First-principles data

Ir4La4NiPd (space group #12) | optB88-vdW (remark: doubtful: it includes the strain energy of another functional's geometry) | mixing energy relative to La2Ir2Ni and La2Ir2Pd in the Immm structure -0.007 meV/atom